First-principles data

SbFeO3 (R3m, no. 160), uniaxial strain ∥ [0001]: -1.5% by r²SCAN => harmonic mean of the directional hole effective masses 1.446 m0, largest atomic spin magnetic moment 3.969 Bohr magnetons, E_strained − E_unstrained 1.298 meV per atom, axial stress under uniaxial loading (tensile positive) -1.847 GPa